DFT results

PET-OMat-S (machine-learned potential) run on NaLiNb2O6 (R3) finished: mean atomic volume = 12 Å³/atom
DFT (PBEsol) run on LaYAl2O6 (I-42m), uniaxially strained by -1.6% along [100] finished: mean atomic volume = 10 Å³/atom